When AlCa<sub>2</sub>Pt<sub>3</sub> in R-3m is calculated with DFT-r2SCAN, the N(E<sub>F</sub>) with SOC is 0.43 per eV per atom and the E<sub>coh</sub> (SOC) is 4.95 eV/atom.
We ran DFT-r2SCAN on Pt<sub>2</sub>TaTi in Cmmm and found that its N(E<sub>F</sub>) with SOC is 0.49 per eV per atom and its E<sub>coh</sub> (SOC) is 6.44 eV/atom.
We ran DFT-r2SCAN on La3Ag2Au4 in C2/m and found that its N(E<sub>F</sub>) with SOC is 0.74 per eV per atom.
When K<sub>3</sub>PaSc<sub>2</sub>Se<sub>6</sub> in C2/m is calculated with r2SCAN+rVV10, the N(E<sub>F</sub>) with SOC is 0.52 per eV per atom.